Simulation summary

Calculations on NaCu<sub>2</sub>VSe<sub>4</sub> (space group #111) with r²SCAN yield a non-SOC r2SCAN band gap of 0.90 eV. Calculations on SrMgSn<sub>2</sub> (space group #62) with r²SCAN yield an absorption cross section per unit volume of a small sphere in water from 400 to 700 nm of 11 μm²/μm³ and an absorption cross section per unit volume of a small sphere in water from 700 to 1350 nm of 3.3 μm²/μm³. With r²SCAN, we obtain for Sc<sub>2</sub>Mg<sub>8</sub>Ag (space group #123) a volume of 22.7 Å³ per atom. With r²SCAN, we obtain for MnPtZn (space group #44) an E<sub>f</sub> of -0.55 eV per atom. Calculations on Cs<sub>2</sub>RbBr<sub>3</sub> (space group #71) with HSE06 yield a calculated min. direct gap of 5.53 eV, a calculated electronic band gap E<sub>g</sub> with SOC included of 5.35 eV and a calculated minimum direct band gap with spin-orbit coupling of 5.35 eV. With r2SCAN+rVV10, we obtain for ZnSn<sub>4</sub>Sb<sub>5</sub> (space group #160) a PDOS(E<sub>F</sub>) of zinc 3d orbitals per eV per atom of Zn of 0.009, a PDOS(E<sub>F</sub>) of tin 5s orbitals per eV per atom of Sn of 0.10, a PDOS(E<sub>F</sub>) of tin 5p orbitals per eV per atom of Sn of 0.18, a PDOS(E<sub>F</sub>) of antimony 5s orbitals per eV per atom of Sb of 0.040 and a PDOS(E<sub>F</sub>) of antimony 5p orbitals per eV per atom of Sb of 0.24. With r2SCAN+rVV10, we obtain for BaSrSb<sub>3</sub> (space group #52) a size of the Sr NMR quadrupolar coupling C<sub>Q</sub> of 17.1 MHz and a highest zero-field quadrupole resonance frequency of the Sr nuclei of 2.83 MHz. With r²SCAN, we obtain for La<sub>2</sub>Ni<sub>2</sub>Zn<sub>3</sub>Al (space group #8) a mean La Bader volume of 22.3 Å^3, a mean Ni Bader volume of 18.1 Å^3, a mean Zn Bader volume of 17.9 Å^3 and a mean Al Bader volume of 14.3 Å^3. With r²SCAN, we obtain for Rh<sub>5</sub>Ir<sub>6</sub>Zn (space group #71) a DOS at E<sub>F</sub> with SOC of 1.09 per eV per atom and an atomization energy per atom with SOC of 5.55 eV per atom. Calculations on CrNiRuRh (space group #47) with r²SCAN yield a ρλ product along the least favorable axis of 9.74 ×10⁻¹⁶ Ω m² and a degree of transport spin polarisation of -25 %. With r²SCAN, we obtain for Li2PbUSe4 (space group P2/m) a calculated energy band gap of 0.59 eV. With r²SCAN, we obtain for Ti<sub>4</sub>InGeC<sub>2</sub> (space group #187) a mean Bader charge on titanium atoms of 1.51 e, a mean Bader charge on indium atoms of -0.83 e, a mean Bader charge on germanium atoms of -1.02 e and a mean Bader charge on carbon atoms of -2.09 e. Calculations on Cs<sub>3</sub>KBi<sub>2</sub>O<sub>5</sub> (space group #8) with r2SCAN+SOC yield a valence-band spin splitting Δ<sub>v</sub> of 0.00 meV, a conduction-band spin splitting of 96 meV and a SOC-induced spin-splitting parameter α (conduction band) of 0.27 eV Å. With r²SCAN, we obtain for Mg<sub>3</sub>Hf<sub>5</sub> (space group #25) an interband ε<sub>2</sub> at 0.5 eV of 95, an interband ε<sub>2</sub> at 0.75 eV of 56, an interband ε<sub>2</sub> at 1 eV of 42, an interband ε<sub>2</sub> at 1.25 eV of 35, an interband ε<sub>2</sub> at 1.5 eV of 32 and an interband ε<sub>2</sub> at 2 eV of 24. Calculations on SrIn<sub>3</sub> (space group #194) with r²SCAN yield a smallest indium–indium separation d<sub>min</sub> of 3.15 Å and a nearest-neighbour bond length d(Sr–In) of 3.44 Å. With HSE06, we obtain for Ca<sub>2</sub>InF<sub>7</sub> (space group #14) a calculated min. direct gap of 7.59 eV and a calculated electronic band gap E<sub>g</sub> with SOC included of 7.57 eV.